Simulation summary

We ran r²SCAN on r²SCAN+rVV10 geometries on a surface Ru atom (bonded to 9 Ru, and to Al and C of the adsorbate; 0.1 Å above the adsorbate-free surface's top heavy atom; one of 2 alike) beside intact adsorbed AlHMe2 on pristine ruthenium (0001) substrate (coverage 0.99 per nm²) (remark: at best metastable, as a reacted form is lower) and found that its Bader charge of Ru (ground state) is -0.15 e and its Bader charge of Ru (with the core hole, counting its charge) is -0.38 e.